[LDA] Ti2CSi (Imm2), (100) facet, slab thickness = 8.8 Å: workfunction = 4.1 eV
[PBEsol] YSc2In2N5 (R-3m), carbon at the nitrogen position (C_N) (next to 3 Sc and 3 Y), 20% C doping: lattice constant a = 3.284 Å, lattice parameter c = 40.59 Å, avg. dopant–NN distance (6 neighbors) = 2.408 Å, ΔV_atom/V_atom = 2.262 %
[PBE] BaNi2As2 (C2/m), (001) surface, 7.9 Å film: near-Fermi-level density of states (DOS, window half-width ≈ 0.2 eV) = 0.535 states/eV per atom
[r²SCAN+D3(BJ)] SnSi4C3Ge2 (Cm), neutral germanium on the silicon site (Ge_Si) (site 2 of 4), 30-atom supercell, elemental reference states (remark: doubtful: it includes the strain energy of another functional's geometry): defect formation enthalpy ΔH_f = 0.3 eV
[PBE] ZrVS4, sheet: mean nearest-neighbour distance = 2.421 Å, vertical height h between the lowest and highest atoms = 2.942 Å, lattice constant a = 6.007 Å, b-axis lattice constant = 6.982 Å, average distance from Zr to its 6 nearest neighbors = 2.546 Å
[MACE-MPA-0+D3(BJ) (machine-learned potential)] ZnCdP2O7 (C2): V/N = 12 Å3/atom
[PBEsol] Si2CN4 (Aea2), (100) facet, slab thickness = 13.8 Å: mean nearest-neighbour distance = 1.490 Å, film thickness measured between the outermost atomic centers = 12.25 Å, closest atom–atom distance = 1.199 Å
[r2SCAN] TiSnSe4 (P-3m1), ε_biaxial = +1%, strain plane (0001): near-Fermi-level density of states (DOS, window half-width ≈ 0.4 eV) = 0.192 states/eV per atom
[PBE] orthorhombic WP2, neutral missing phosphorus atom (v_P) (5-fold site), simulation box of 36 atoms: greatest distance moved by any host atom = 0.150 Å
[PBEsol] CsRbO2 (Imm2), (100) facet, slab thickness = 4.2 Å: specific surface energy = 0.3 J m-2
[rSCAN] Ge3N4 (P31c), neutral missing germanium atom (v_Ge) (site 2 of 2), simulation box of 28 atoms: M_tot per cell = 4 μ_B, maximum local spin moment = 0.657 μ_B
[PBEsol] tetragonal LaC2 (I4/mmm), (110) facet, slab thickness = 11.0 Å: workfunction = 2.5 eV
[HSE06@PBE] In3Ga2P3As2 (Cm), neutral Ga-on-In antisite (next to 1 As and 3 P), 30-atom cell: calculated width of the largest electronic gap close to E_F = 0.755 eV, calculated ε(lowest unoccupied) − ε(highest occupied) = 0.755 eV
[PBE] HfZrSi2O8 (I-4m2): formation energy from the elements = -3.2 eV/atom
[r2SCAN] KNaTeO3 (P3): V/N = 18 Å3/atom
[PBEsol] Ge7Si (R3), neutral missing silicon atom (v_Si), 32-atom supercell, Si-rich conditions (remark: doubtful: it includes the strain energy of another functional's geometry): defect formation enthalpy ΔH_f = 0.5 eV